DFT results

LDA predicts that Cr1 F6 Rb1 (No. 148) has a cell volume per atom of 13 Å3/atom. HSE06 predicts that Co1 Ir1 V1 (No. 194) (+1.5% biaxial strain in the (0001) plane) has a lowest zone-centre optic mode frequency (negative when imaginary) of 114.6 1/cm.